{"formula": "Sr4As2O(001) covered by TiW(100) [bcc (100)]", "xc": "r2SCAN+rVV10", "remark": "this method failed a lab check: work of separation", "work of separation [J/m2]": 1.16}
{"formula": "SrN6(011) covered by ScNiSb(110)", "xc": "r2SCAN+rVV10", "work of separation [J/m2]": 1.03, "minimum interfacial distance [Å]": 2.02, "interface dipole [eV]": 0.59}
{"formula": "K(110) on Ta-ended TaN(10−11) (tungsten carbide structure)", "xc": "r2SCAN+rVV10", "work of separation [J/m2]": 1.11, "work of adhesion Wad (at most 2γ_metal) [J/m2]": 0.26, "contact angle (CA) [°]": 0, "interfacial distance [Å]": 2.94}
{"formula": "Cmc21 Si2N2O(110) on P63mc GaN(10-10)", "xc": "r2SCAN+rVV10", "work of separation [J/m2]": 1.67, "minimum interfacial distance [Å]": 1.83, "interface dipole [eV]": 0.94}
{"formula": "InGaP2(001) [zincblende (100)] covered by PdS2(001)", "xc": "r2SCAN+rVV10", "work of separation [J/m2]": 0.60, "minimum interfacial distance [Å]": 2.84, "interface dipole [eV]": 0.19}
{"formula": "tetragonal ZrO2(001) covered by VNi3(001)", "xc": "r2SCAN+rVV10", "remark": "this method failed a lab check: work of separation", "work of separation [J/m2]": 3.02}
{"formula": "Pnma Sb2S3(100) on F-43m ZnSe(110)", "xc": "r2SCAN+rVV10", "work of separation [J/m2]": 0.26, "minimum interfacial distance [Å]": 2.52, "interface dipole [eV]": -0.94}
{"formula": "CuAl2(110) covered by Al(111)", "xc": "r2SCAN+rVV10", "work of separation [J/m2]": 2.02, "minimum interfacial distance [Å]": 2.67, "contact potential difference (CPD) [eV]": -0.37}
{"formula": "SnTe(110) covered by AgInTe2(110)", "xc": "r2SCAN+rVV10", "work of separation [J/m2]": 0.61, "minimum interfacial distance [Å]": 2.84, "interface dipole [eV]": 0.10}
{"formula": "NiO(100) covered by cubic CdSe(100)", "xc": "r2SCAN+rVV10", "work of separation [J/m2]": 0.84, "minimum interfacial distance [Å]": 2.31, "interface dipole [eV]": 0.18}
{"formula": "P63/mmc Ti(10-10) on R-3 NaBiO3(0001)", "xc": "r2SCAN+rVV10", "remark": "this method failed a lab check: work of separation", "work of separation [J/m2]": 7.59}
{"formula": "Ga4GeO8(20-1) covered by Bi2Te2Se(0001)", "xc": "r2SCAN+rVV10", "work of separation [J/m2]": 0.23, "minimum interfacial distance [Å]": 3.15, "interface dipole [eV]": -0.37}